With DFT-LDA, we obtain for BiIn₃Sb₂S₆ (Cm) (remark: doubtful) an electron effective mass m* of 0.24 mₑ. With r²SCAN, we obtain for ZrAu₂K₂Te₄ (C222) an electron effective mass m* of 0.34 mₑ. Calculations on a sheet of AsNbO4 (P-1) (2 layers) with r2SCAN+D3(BJ)-ATM yield an electron effective mass m* of 4.16 mₑ. With rVV10, we obtain for a two-dimensional crystal of WAg₂Se₄ (I4̄2m) (2-layer-thick film) an electron effective mass m* of 0.63 mₑ.